{"compound": "Si0.8Sn0.2O1.22N0.52 on GaN", "method": "dielectric-dependent PBE0", "remark": "a learned potential made the glass", "theoretical insulator gap [eV]": 5.014}
{"compound": "Hf0.7La0.3O1.59N0.18 on 4H-SiC", "method": "dielectric-dependent PBE0", "remark": "a learned potential made the glass", "theoretical insulator gap [eV]": 5.094}